Simulation summary

Within r2SCAN, Al$_{7}$Co$_{8}$Mg in Pm-3m is found to have a magnetic moment of 0.00 μB per atom.